compound; symmetry; case; theory; remark; result
La4CuZn; #123; -; HSE03; doubtful; electronic density of states near the Fermi level (within about 0.2 eV) 0.907 states/eV per atom
hcp indium metal; #194; -; HSE06; -; electronic density of states near the Fermi level (within about 0.2 eV) 0.412 states/eV per atom
Y2NiMg; P4/mmm; on the lattice of Y2NiZn; HSE06; -; electronic density of states near the Fermi level (within about 0.2 eV) 0.453 states/eV per atom
ordered TaIn0.5Al0.5; #119; -; PBEsol; -; "electronic density of states near the Fermi level (within about 0.2 eV) 0.601 states/eV per atom; ⟨v_F⟩ 4.156 10⁵ m/s; Hill-averaged shear modulus G_H 52.86 GPa; Young's modulus (Voigt–Reuss–Hill average) 142.7 GPa; elastic stiffness coefficient c11 191.9 GPa; elastic stiffness coefficient c12 175.2 GPa"
MoRu4Co; R3; -; LDA; -; electronic density of states near the Fermi level (within about 0.2 eV) 1.214 states/eV per atom
Ti3TaAl4; #12; -; HSE06; -; electronic density of states near the Fermi level (within about 0.2 eV) 0.503 states/eV per atom
ordered Nb0.5Ta0.5B; #26; -; LDA; -; electronic density of states near the Fermi level (within about 0.2 eV) 0.205 states/eV per atom
Mo3Ru4Al; #65; at the lattice parameters of Ta3Ru4Al; HSE06; -; electronic density of states near the Fermi level (within about 0.2 eV) 0.758 states/eV per atom
RuPdSi2; #123; -; PBEsol; -; "electronic density of states near the Fermi level (within about 0.2 eV) 0.434 states/eV per atom; ⟨v_F⟩ 5.253 10⁵ m/s; Hill-averaged shear modulus G_H 57.78 GPa; Young's modulus (Voigt–Reuss–Hill average) 159.3 GPa; elastic stiffness coefficient c11 322.4 GPa; elastic stiffness coefficient c12 157.7 GPa"
SrYAl4; #216; +1% biaxial strain parallel to (110); r2SCAN+SOC; -; "electronic density of states near the Fermi level (within about 0.2 eV) 0.541 states/eV per atom; E_strain 1.950 meV per atom; mean in-plane stress σ_∥ (positive = tensile) 1.402 GPa"
Hf2TiN2; R-3m; +3.38% shear strain between [0001] and [1-100]; HSE06; doubtful: the average over energy may be far from the value at the Fermi level itself, and can even change the other way; electronic density of states near the Fermi level (within about 0.2 eV) 0.277 states/eV per atom
BaAgGaSn2; #119; -; r2SCAN; -; "electronic density of states near the Fermi level (within about 0.2 eV) 0.300 states/eV per atom; direction-averaged Drude plasma frequency 3.163 eV; ω_p (basal plane) 3.379 eV; Drude plasma energy ħω_p along the c axis 2.677 eV; orientationally averaged ρλ figure of merit 34.48 10⁻¹⁶ Ω m²; basal-plane ρλ 30.43 10⁻¹⁶ Ω m²"
Hf3Se4Te2; #164; -; optB88-vdW; -; electronic density of states near the Fermi level (within about 0.2 eV) 0.202 states/eV per atom
MgYScPt2; #119; -; PBEsol; -; electronic density of states near the Fermi level (within about 0.2 eV) 0.695 states/eV per atom
In4HgSeTe2; #10; 1 GPa; r2SCAN; -; electronic density of states near the Fermi level (within about 0.2 eV) 0.366 states/eV per atom
alpha-titanium; -; [0001]–[11-20] shear strain: +3.6%; WC; -; "electronic density of states near the Fermi level (within about 0.2 eV) 1.190 states/eV per atom; ⟨v_F⟩ 2.563 10⁵ m/s"
SrMgCu2Ga2; #164; at the lattice parameters of SrMgAu2Ga2; PBEsol; -; "electronic density of states near the Fermi level (within about 0.2 eV) 0.394 states/eV per atom; direction-averaged Drude plasma frequency 4.921 eV; ω_p (basal plane) 5.812 eV; Drude plasma energy ħω_p along the c axis 2.256 eV; orientationally averaged ρλ figure of merit 14.95 10⁻¹⁶ Ω m²; basal-plane ρλ 11.21 10⁻¹⁶ Ω m²"
Nb2AuC; #166; -; PBEsol; -; "electronic density of states near the Fermi level (within about 0.2 eV) 0.491 states/eV per atom; ⟨v_F⟩ 4.860 10⁵ m/s; Hill-averaged shear modulus G_H 91.56 GPa; Young's modulus (Voigt–Reuss–Hill average) 239.9 GPa; elastic stiffness coefficient c11 352.4 GPa; elastic stiffness coefficient c12 117.3 GPa"
AgNi4Sn; #216; at the lattice parameters of AgCu4Sn; optB86b-vdW; -; electronic density of states near the Fermi level (within about 0.2 eV) 1.214 states/eV per atom
ScMo5; #123; -; r2SCAN; -; "electronic density of states near the Fermi level (within about 0.2 eV) 0.739 states/eV per atom; direction-averaged Drude plasma frequency 5.410 eV; ω_p (basal plane) 6.129 eV; Drude plasma energy ħω_p along the c axis 3.563 eV; orientationally averaged ρλ figure of merit 9.105 10⁻¹⁶ Ω m²; basal-plane ρλ 7.152 10⁻¹⁶ Ω m²"
Hf3Si2; #127; +1% biaxial strain parallel to (001); LDA; -; electronic density of states near the Fermi level (within about 0.2 eV) 0.731 states/eV per atom
ordered W0.5Mo0.5; #65; -; LAK; -; "electronic density of states near the Fermi level (within about 0.2 eV) 0.446 states/eV per atom; ⟨v_F⟩ 8.070 10⁵ m/s"
VMo3N4; #187; -; LDA; -; electronic density of states near the Fermi level (within about 0.2 eV) 0.373 states/eV per atom
Heusler Co2MnSb; #225; 3 GPa; LDA; -; "electronic density of states near the Fermi level (within about 0.2 eV) 1.014 states/eV per atom; ⟨v_F⟩ 2.321 10⁵ m/s; spin polarisation in the vicinity of the Fermi level -52.99 %; maximum spin magnetic moment on a single atom 3.252 μB"
SrScSn; P4/nmm; -; r2SCAN; -; "electronic density of states near the Fermi level (within about 0.2 eV) 1.338 states/eV per atom; direction-averaged Drude plasma frequency 1.893 eV; ω_p (basal plane) 2.016 eV; Drude plasma energy ħω_p along the c axis 1.619 eV; orientationally averaged ρλ figure of merit 23.29 10⁻¹⁶ Ω m²; basal-plane ρλ 21.27 10⁻¹⁶ Ω m²"
HfPtNiZn; #216; -1% biaxial strain parallel to (111); r2SCAN; -; "electronic density of states near the Fermi level (within about 0.2 eV) 0.525 states/eV per atom; ⟨v_F⟩ 5.421 10⁵ m/s; E_strain 2.275 meV per atom; mean in-plane stress σ_∥ (positive = tensile) -2.259 GPa"
La2Rh; #166; -; AM05+SOC; -; "electronic density of states near the Fermi level (within about 0.2 eV) 1.037 states/eV per atom; ⟨v_F⟩ 3.749 10⁵ m/s"
SrLaGa4; #119; -; HISS; -; electronic density of states near the Fermi level (within about 0.2 eV) 0.537 states/eV per atom
InAu2Sb; #6; +1.5% [010] uniaxial strain, lateral dimensions fixed; r2SCAN+SOC; -; "electronic density of states near the Fermi level (within about 0.2 eV) 0.390 states/eV per atom; ⟨v_F⟩ 9.030 10⁵ m/s; E_strain 1.625 meV per atom; uniaxial stress (+ tensile, − compressive) 1.465 GPa"
NbRu; #129; -; HSE06; -; "electronic density of states near the Fermi level (within about 0.2 eV) 0.533 states/eV per atom; ⟨v_F⟩ 5.122 10⁵ m/s"
TaWS2Se2; #156; biaxially strained by +3% in the (0001) plane, cell otherwise fixed; r2SCAN+D3(BJ); -; "electronic density of states near the Fermi level (within about 0.2 eV) 0.441 states/eV per atom; E_strain 27.82 meV per atom; mean in-plane stress σ_∥ (positive = tensile) 7.029 GPa"
Al4AsS3; #139; +1.2% [001] uniaxial strain; PBEsol; -; "electronic density of states near the Fermi level (within about 0.2 eV) 0.329 states/eV per atom; E_strain 1.021 meV per atom; uniaxial stress (+ tensile, − compressive) 1.474 GPa"